Computed values

Calculations on HfVB₂ [Amm2] with r²SCAN yield a B–B nearest-neighbor distance of 1.80 angstrom, a shortest V–B bond length of 2.27 angstrom and a shortest Hf–B bond length of 2.43 angstrom.
With r²SCAN, we obtain for Cs3BiV2O8 [P-3m1] a shortest V–O bond length of 1.65 angstrom, a shortest Bi–O bond length of 2.35 angstrom and a shortest Cs–O bond length of 2.92 angstrom.
With r²SCAN, we obtain for AgCuF4 [I4/mcm] a shortest Cu–F bond length of 1.79 angstrom and a shortest Ag–F bond length of 2.43 angstrom.
With r²SCAN, we obtain for ZnIrTaO₆ [P4₂nm] a shortest Ir–O bond length of 1.91 angstrom, a shortest Ta–O bond length of 1.97 angstrom and a shortest Zn–O bond length of 2.03 angstrom.
Calculations on LaOsGe₃ [I4mm] with r²SCAN yield a shortest Os–Ge bond length of 2.37 angstrom and a shortest La–Ge bond length of 3.23 angstrom.
Calculations on Ti₂MnGa [P4/mmm] with r²SCAN yield a shortest Ti–Ga bond length of 2.80 angstrom and a shortest Ti–Mn bond length of 2.80 angstrom.
With r²SCAN, we obtain for NbPd6In [P4/mmm] a shortest Nb–Pd bond length of 2.75 angstrom, a Pd–Pd nearest-neighbor distance of 2.75 angstrom and a shortest Pd–In bond length of 2.80 angstrom.
Calculations on Ni₂InSn [Pmmn] with r²SCAN yield a Ni–Ni nearest-neighbor distance of 2.51 angstrom, a shortest Ni–Sn bond length of 2.58 angstrom and a shortest Ni–In bond length of 2.65 angstrom.
With r2SCAN+rVV10, we obtain for Y₈BTe₃Se₃ [R3̄m] a shortest Y–B bond length of 2.59 angstrom, a shortest Y–Se bond length of 2.82 angstrom and a shortest Y–Te bond length of 3.07 angstrom.
Calculations on V2Mo [Fmmm] with r²SCAN yield a V–V nearest-neighbor distance of 2.52 angstrom and a shortest V–Mo bond length of 2.62 angstrom.
Calculations on Pt₂Au₁₃ [P1̄] with r²SCAN yield a shortest Pt–Au bond length of 2.85 angstrom and an Au–Au nearest-neighbor distance of 2.86 angstrom.
Calculations on ScPd₅Zn₄ [P4/mmm] with r²SCAN yield a shortest Pd–Zn bond length of 2.64 angstrom and a shortest Sc–Pd bond length of 2.75 angstrom.
With r2SCAN+U, we obtain for InVSbO₆ [C2/c] a shortest V–O bond length of 1.88 angstrom, a shortest Sb–O bond length of 1.96 angstrom and a shortest In–O bond length of 2.16 angstrom.
With r2SCAN+U, we obtain for CeHf₂MoO₈ [Cmmm] a shortest Mo–O bond length of 2.04 angstrom, a shortest Hf–O bond length of 2.07 angstrom and a shortest Ce–O bond length of 2.21 angstrom.
Calculations on TiMnCo₂Ir₂Ga₂ [P4̄m2] with r²SCAN yield a shortest Co–Ga bond length of 2.56 angstrom, a shortest Mn–Co bond length of 2.56 angstrom, a shortest Ir–Ga bond length of 2.57 angstrom, a shortest Mn–Ir bond length of 2.57 angstrom and a shortest Ti–Ir bond length of 2.58 angstrom.
With r2SCAN+rVV10, we obtain for Cu(H₂PO₂)₂ [Pbca] a shortest H–P bond length of 1.40 angstrom, a shortest P–O bond length of 1.52 angstrom and a shortest Cu–O bond length of 1.94 angstrom.
With r2SCAN+rVV10, we obtain for Tl₂MnNpTe₄ [P2/m] a shortest Mn–Te bond length of 2.95 angstrom, a shortest Np–Te bond length of 3.02 angstrom and a shortest Tl–Te bond length of 3.37 angstrom.
Calculations on Rb3LiSi4 [Pnma] with r²SCAN yield a Si–Si nearest-neighbor distance of 2.36 angstrom, a shortest Li–Si bond length of 2.59 angstrom and a shortest Rb–Si bond length of 3.53 angstrom.
Calculations on Ba2In3Sn4 [Cmce] with r²SCAN yield a shortest In–Sn bond length of 2.91 angstrom and a shortest Ba–Sn bond length of 3.65 angstrom.
Calculations on Sc₂Cu₄Ga₃Al [P4̄m2] with r²SCAN yield a shortest Cu–Ga bond length of 2.31 angstrom, a shortest Cu–Al bond length of 2.43 angstrom and a shortest Sc–Cu bond length of 2.96 angstrom.
With r²SCAN, we obtain for Pa₃B₂C₄ [Immm] a shortest B–C bond length of 1.56 angstrom and a shortest Pa–C bond length of 2.41 angstrom.
Calculations on Ca₄Pd₅As₅ [Cmcm] with r²SCAN yield a shortest Pd–As bond length of 2.40 angstrom, a shortest Ca–As bond length of 3.14 angstrom and a shortest Ca–Pd bond length of 3.14 angstrom.
With r2SCAN+rVV10, we obtain for Cs₃Li₂PuCl₉ [P3̄m1] a shortest Li–Cl bond length of 2.32 angstrom, a shortest Pu–Cl bond length of 2.59 angstrom and a shortest Cs–Cl bond length of 3.52 angstrom.
With r2SCAN+rVV10, we obtain for C₇H₇NO₃ [P1̄] a shortest H–O bond length of 0.97 angstrom, a shortest C–H bond length of 1.08 angstrom, a shortest O–N bond length of 1.23 angstrom and a C–C nearest-neighbor distance of 1.38 angstrom.